DFT results

Li4TaO4 in I4/m / r²SCAN / magnetization M: 0.00 μB/atom
Fe5Al6 in Immm / r²SCAN / largest atomic magnetic moment: 2.47 Bohr magnetons / magnetic polarization J: 0.00 T / spin polarization ratio at the Fermi energy (absolute value): 0.00 % / E(lowest non-FM order) − E(FM): -17 meV per magnetic atom
FeTa4S8 in P63/mmc / r²SCAN / volume per atom: 18.2 Å^3/atom
ZnMnSe2 in R3m, (10-14)-oriented surface / r²SCAN / surface energy σ: 0.64 J m-2
Ti5CuSb2 in I4/mcm, (101)-oriented surface / r²SCAN / work function: 3.77 eV
MnFeSn4 in I422, (112) surface / r²SCAN / surface energy σ: 0.76 J m-2
La3FeO6 in Cmc21 / HSE06 / largest atomic magnetic moment: 3.76 Bohr magnetons / magnetic polarization J: 0.37 T / E(lowest non-FM order) − E(FM): 0.0 meV per magnetic atom
Bi4MnFe3O12 in P1, (102)-oriented surface / r²SCAN / surface energy σ: 0.76 J m-2